Calculated properties

Within r2SCAN, Si2 W1 (I4/mmm) (C11b structure, in tension along [001], other stresses relaxed) (remark: past the first instability in r2SCAN) is found to have a W-Si bond length (most elongated bond of this type) under a tensile strain of 10% of 2.906 Å, a W-Si bond length (most elongated bond of this type) under a tensile strain of 12.5% of 2.988 Å, a W-Si bond length (most elongated bond of this type) under a tensile strain of 15% of 3.077 Å, a W-Si bond length (most elongated bond of this type) under a tensile strain of 17.5% of 3.167 Å and a W-Si bond length (most elongated bond of this type) under a tensile strain of 20% of 3.264 Å.